Simulation summary

Within ωB97X-D3(BJ), gaseous AlCl3(SMe2)⁺ (doublet, in loosely held pieces, cation of: trichloro(dimethyl sulfide)aluminium) is found to have a distance between the closest pair of aluminum and chlorine atoms of 2.036 Å and an Al–S interatomic distance of 3.879 Å. gaseous AlCl3(NMe3)⁺ (doublet, in loosely held pieces, cation of: trichloro(trimethylamine)aluminium) was studied in ωB97X-D3(BJ), where its distance between the closest pair of aluminum and chlorine atoms equals 2.040 Å and its Al–N interatomic distance equals 4.475 Å. Within PBE0-D3(BJ), gaseous AlCl2(OiPr) is found to have a shortest Al-Cl distance, centre to ligand of 2.073 Å, a maximum Al-Cl distance between the central atom and its ligands of 2.083 Å, an Al-O internuclear separation (center-ligand) of 1.663 Å, an intrinsic atomic orbital (IAO) charge of the central Al atom of 1.18 e and a QTAIM charge on the central Al of 2.45 e. Within ωB97X-D3(BJ), gaseous AlCl2(dmae) (name: dichloro(2-dimethylaminoethoxo)aluminium) is found to have a center-to-ligand d_min(Al–Cl) of 2.110 Å, a longest centre–ligand distance r_max(Al–Cl) of 2.120 Å, an Al–O interatomic distance of 1.729 Å, an Al–N interatomic distance of 2.007 Å, a bond angle ∠(Cl–Al–Cl) of 114 deg and a Cl-Al-N bond angle (min.) of 105 deg.